DFT results

| compound | symmetry | system | theory | remark | enthalpy of formation [eV/atom] | observed |
|---|---|---|---|---|---|---|
| AgHTa2O6 | R3 | - | SevenNet-l3i5 (machine-learned potential) | - | -1.9 | - |
| SnCd3Te4 | Imma | - | PBE | - | -0.3 | - |
| γ-lithium tetrathiophosphate | - | - | PET-OMat-S (machine-learned potential) | - | -1.0 | - |
| Pb3ZnTe4 | R-3m | - | PBEsol | - | -0.3 | - |
| Nb2Te5 | Cmmm | - | PBEsol | - | 0.0 | - |
| titanium orthosilicate (TiSiO4) | C2 | - | PBEsol | - | -2.9 | - |
| ordered PtS0.75Se1.25 | P3m1 | P3m1 order with 25% unlike pairs | SCAN | doubtful: it includes the strain energy of another functional's geometry | -0.5 | - |
| V2AuGa | P4/mmm | - | revPBE | doubtful | -0.1 | - |
| Pd2TeSeS2 | P21 | - | r2SCAN | doubtful: it includes the strain energy of another functional's geometry | -0.3 | - |
| TiHfSr2O6 | Pmm2 | - | SevenNet-0 (machine-learned potential) | - | -3.3 | - |
| Ga3Ru2 | P6_3/mmc | - | LAK | doubtful: it includes the strain energy of another functional's geometry | -0.1 | - |
| VTaC | P-3m1 | - | MACE-MPA-0 (machine-learned potential) | - | -0.5 | - |
| Zr3MoN4 | P-6m2 | - | PBE | - | -1.3 | - |
| GeSn6C | Pm | - | SCAN | doubtful: it includes the strain energy of another functional's geometry | 0.4 | - |
| AlSn2VO8 | I-4 | - | PBE | - | -2.0 | - |
| AlYSi2O7 | C2 | - | PBEsol | doubtful | -3.1 | - |
| CuPtGe2 | Pnnm | - | LDA | doubtful: it includes the strain energy of another functional's geometry | -0.3 | - |
| Pb2HfTiO6 | P4/mmm | - | PBEsol | - | -2.5 | - |
| HgSnS2 | P4/mmm | - | PW91 | - | -0.5 | - |
| bismuth vanadium tetraoxide (BiVO4) | P-4m2 | - | vdW-DF-C09 | doubtful: it includes the strain energy of another functional's geometry | -1.7 | - |
| Zr2SrBaO6 | P4/mmm | - | revPBE | doubtful: it includes the strain energy of another functional's geometry | -3.1 | - |
| HfSnPb2O6 | P4/mmm | - | PBE | doubtful: it includes the strain energy of another functional's geometry | -1.9 | - |
| HgY | Pm-3m | - | PET-OMat-S (machine-learned potential) | - | -0.5 | - |
| diantimony triselenide (Sb2Se3) | Pnma | - | BLYP+D3(BJ) | doubtful: it includes the strain energy of another functional's geometry | -0.3 | formation enthalpy = -127.7 kJ/mol, or -0.2647 eV/atom (298 K) |